Calculated properties

With PET-OMAD-S (machine-learned potential), we obtain for Zr5Sb4 (P6_3/mcm, No. 193) ((11-20)-plane biaxial strain: -2%) a volume of 21.0 Å³ per atom.
Calculations on CdPtSn (F-43m, No. 216) with MACE-MPA-0 (machine-learned potential) yield a lowest optical phonon frequency at Γ (imaginary shown as negative) of 119.8 cm-1.